* Nb atom dissolved interstitially in amorphous TaN, initial guess: largest voids, structure relaxed, mean across sites: r2SCAN meta-GGA (remark: this method missed its lab check; a learned potential made the glass; other atoms move most in some hops; an estimate, as the glass settled further at some sites; single hops understate the barrier to diffusion) saddle-point solution energy of the lowest-barrier hop vs. bulk Nb 2.61 eV
* amorphous oxide of In and Zn in the atomic ratio 1:1, O atom (neighbours Zn at 1.92 Å (which has 4 O), Zn at 2.01 Å (4 O), In at 2.22 Å (5 O), In at 2.27 Å (6 O)), melt-quench model no. 7, without defects: LAK ΔSCF on r²SCAN geometries (remark: not checked against measurements; a learned potential made the glass) E_B(O 1s) − ⟨E_B(O 1s, defect-free film)⟩ -0.23 eV
* clean aluminum (111) surface, ordered monolayer of the phosphonic acid C6H6F9O3P (R-PO(OH)2 → RPO3H* + ½ H2, R = 1H,1H,2H,2H-perfluorohexyl): optB88-vdW on rev-vdW-DF2 geometries (remark: not checked against measurements; a thicker slab binds a little more weakly; a small difference, which magnifies errors) reaction energy ΔE_r per molecule inserted into the monolayer (from 2.42 to 2.90 molecules/nm², negative if downhill) -3.5 eV, reaction energy ΔE_r per molecule inserted into the monolayer (from 2.90 to 3.63 molecules/nm², negative if downhill) -4.0 eV
* Ta2Si in I4/mcm, free-standing 0.48 nm diameter [110] nanowire, 10 atoms per repeat, as Ta6Si4: r2SCAN meta-GGA (remark: not checked against measurements; magnetic here, unlike the bulk, perhaps spuriously) excess energy with respect to bulk at 0 K with diamond-cubic silicon as the reference for surplus atoms 2.156 eV/atom, surface energy per nominal area at 0 K (excess atoms referenced to diamond-cubic Si) 2.60 J/m²
* Ru(CH2CHCHCH2)(PhEt) adsorbed on Ru(10-15) precovered with 1.2 PhEt per nm², 1.69 nm² cell, PhEt: ethylbenzene: r²SCAN+rVV10//rev-vdW-DF2 (remark: the same calculation in rev-vdW-DF2 missed its lab check on clean surfaces; an adsorbate's ring lies on the surface, and has nearly left its metal) adsorption energy (negative values indicate binding) -5.47 eV, shift in adsorption energy vs. the clean surface (positive if weaker) -0.39 eV
* single Cd atom on freestanding 1H-MoSe2 monolayer with two adjacent Se column vacancies (four Se atoms missing): r²SCAN+rVV10 (remark: this method missed its lab check) E_sheet + E_free atom − E_sheet+atom at the most stable site 1.19 eV, E_TS (through-sheet penetration, free atom = 0) -0.24 eV, most favourable site energy per Cd atom relative to bulk Cd 0.14 eV, ΔE_TS for passing through the sheet (ref. bulk Cd) 1.09 eV, energy relative to an adatom on the pristine sheet at its deepest site -0.94 eV, ΔE_TS for passing through the sheet (ref. adatom on pristine sheet) 0.01 eV
* wurtzite gallium nitride in No. 186, point defect Mo_i, charge +2, spin 1, about Cs symmetry, nucleus: Ga with 4 N at 1.83 to 2.06 Å and 1 Mo at 2.43 Å, 2.43 Å from the atom with the most spin, mean of 2 alike: DD-PBE0 on HSE06 geometries (remark: the isotropic part lacks core polarization) isotropic hyperfine parameter a(⁶⁹Ga) -26.9 MHz, ⁶⁹Ga anisotropic hyperfine parameter b (A∥ = a + 2b) 4.42 MHz
* amorphous SiO2 with 4.1 F per nm², N atom (bonded to 2 C and Hf, and to Si of the surface) of intact adsorbed Hf(NEtMe)4, coverage 0.69 per nm²: r²SCAN ΔSCF on r²SCAN+rVV10 geometries (remark: not checked against measurements; one small patch, and a learned potential made the glass; the surface is metastable, as it has a lower form) binding-energy offset of the N 1s photoemission line from that of N bonded to one Hf and 2 C in Hf(NMeEt)4 gas 1.98 eV, N 1s initial-state shift vs. N bonded to 2 C and Hf in TEMAHf vapor 2.44 eV, screening contribution to the N 1s binding energy shift with respect to N bound to 2 C and Hf in gaseous TEMAH -0.46 eV
* decomposition of surface-bound MoF6 to surface-bound MoF5 and F on Mo(321) with 5.4 coadsorbed Si atoms per nm², in-plane cell area 1.11 nm²: rev-vdW-DF2 (remark: this method missed its lab check on clean surfaces' barriers; further bonds break past the saddle) E_TS − E_IS, with the adsorbed reactant as initial state 0.36 eV, energy of the activated complex relative to the reactant in the gas phase -1.65 eV
* SiHCl3* → SiCl3* + H* step on ZrSi2(021) with Si termination and axes c < a < b: r²SCAN+rVV10//rev-vdW-DF2 (remark: not checked against measurements) surface reaction energy ΔE, each adsorbate in its own cell -1.43 eV
* initially bare monoclinic HfO2(-111), then modified (O replaced by S: 3.1 per nm²), recoil ejection of S from the surface, kick along the outward normal to the S atom, which has 2 S-Hf bonds to the surface and is outermost, 1.31 nm² cell at 0 K, one trajectory after a recoil of 7.964 eV: r²SCAN molecular dynamics kinetic energy of S along the surface normal at t = 7.99 fs 6.69 eV, kinetic energy of S along the surface normal at t = 17.16 fs 4.56 eV, kinetic energy of S along the surface normal at t = 26.46 fs 3.00 eV, kinetic energy of S along the surface normal at t = 40.28 fs 1.94 eV, kinetic energy of S along the surface normal at t = 56.77 fs 1.39 eV, kinetic energy of S along the surface normal at t = 74.75 fs 1.04 eV
* calcium-doped wurtzite ZnS (8.33% of cation sites), relaxed lattice parameters and positions (zero stress), one Zn44Ca4S48 SQS, no configurational averaging: r²SCAN+rVV10 (remark: not checked against measurements) static dielectric constant in the c-plane, strain-clamped 8.24, low-frequency dielectric constant for E ∥ c, clamped cell 9.10, optical dielectric constant normal to the c-axis 5.27, ion-clamped dielectric constant parallel to c 5.37